First-principles data

dielectric-dependent range-separated hybrid r2SCAN run on Ag substituting for W in free-standing monolayer 2H-WS2 (remark: a charge is only barely stable) finished: favoured charge state q for E_F in the middle of the gap = 0.00 e, most positive thermodynamically stable charge = 1 e, minimum stable charge state = -2 e
dielectric-dependent range-separated hybrid r2SCAN run on an adatom of Ni on free-standing monolayer 2H-MoS2 finished: favoured charge state q for E_F in the middle of the gap = 0.00 e, most positive thermodynamically stable charge = 1 e, minimum stable charge state = 0.00 e
rev-vdW-DF2 run on Co on N's site in free-standing monolayer h-BN finished: favoured charge state q for E_F in the middle of the gap = 0.00 e
r2SCAN+rVV10 run on substitutional Au on the S site in freestanding 1T-SnS2 monolayer finished: favoured charge state q for E_F in the middle of the gap = 1 e
r2SCAN+rVV10 run on free-standing pentagonal PdSe2 ML with Se on one Pd site finished: favoured charge state q for E_F in the middle of the gap = 0.00 e
rev-vdW-DF2 run on Hf on Mo's site in free-standing monolayer 2H-MoTe2 finished: favoured charge state q for E_F in the middle of the gap = -1 e
hybrid DFT (HSE06) run on Hf adatom on a freestanding 2H-WSe2 monolayer finished: favoured charge state q for E_F in the middle of the gap = 1 e, most positive thermodynamically stable charge = 1 e, minimum stable charge state = 0.00 e
dielectric-dependent range-separated hybrid r2SCAN run on O_Se point defect in 1L Janus WSSe (2H), free-standing finished: favoured charge state q for E_F in the middle of the gap = 0.00 e, unique stable charge state = 0.00 e
dielectric-dependent range-separated hybrid r2SCAN run on a vacancy of Mo in free-standing monolayer MoSSe (Janus 2H) finished: favoured charge state q for E_F in the middle of the gap = 0.00 e, most positive thermodynamically stable charge = 1 e, minimum stable charge state = -2 e
r2SCAN+rVV10 run on an adatom of Sn on free-standing monolayer SnO (remark: a further charge may be stable) finished: favoured charge state q for E_F in the middle of the gap = 0.00 e
hybrid DFT (HSE06) run on Ge_Sn in free-standing puckered monolayer SnS finished: favoured charge state q for E_F in the middle of the gap = 0.00 e, most positive thermodynamically stable charge = 2 e, minimum stable charge state = 0.00 e
hybrid DFT (HSE06) run on Os substituting for Mo in free-standing monolayer 2H-MoSe2 (remark: a charge is only barely stable) finished: favoured charge state q for E_F in the middle of the gap = 0.00 e, most positive thermodynamically stable charge = 2 e, minimum stable charge state = -1 e
r2SCAN+rVV10 run on Co atom at an interstitial site inside a suspended 1T-PtSe2 monolayer finished: favoured charge state q for E_F in the middle of the gap = 0.00 e
dielectric-dependent range-separated hybrid r2SCAN run on interstitial S inside the layer in free-standing monolayer GaS (remark: a charge is only barely stable) finished: favoured charge state q for E_F in the middle of the gap = 0.00 e, most positive thermodynamically stable charge = 2 e, minimum stable charge state = -2 e
hybrid DFT (HSE06) run on NH occupying one selenium site in suspended monolayer InSe finished: favoured charge state q for E_F in the middle of the gap = 0.00 e, unique stable charge state = 0.00 e
rev-vdW-DF2 run on free-standing 1T-SnSe2 ML with OH in place of one Se atom finished: favoured charge state q for E_F in the middle of the gap = 1 e
rev-vdW-DF2 run on substitutional Se on the Zr site in freestanding 1T-ZrSe2 monolayer finished: favoured charge state q for E_F in the middle of the gap = 0.00 e
hybrid DFT (HSE06) run on adsorbed Pt atom on an isolated single layer of 2D arsenic in the buckled honeycomb phase finished: favoured charge state q for E_F in the middle of the gap = 0.00 e, most positive thermodynamically stable charge = 0.00 e, minimum stable charge state = -1 e
dielectric-dependent range-separated hybrid r2SCAN run on Sb on P's site in free-standing monolayer phosphorene finished: favoured charge state q for E_F in the middle of the gap = 0.00 e, unique stable charge state = 0.00 e